DFT results

| Compound | Symmetry | Theory | Remark | Energy of mixing from CaZn3Ga and CaZn3In in the I4mm structure [meV/atom] |
|---|---|---|---|---|
| Ca3Zn9InGa2 | Fmm2 | BEEF-vdW | doubtful: it includes the strain energy of another functional's geometry | 0.891 |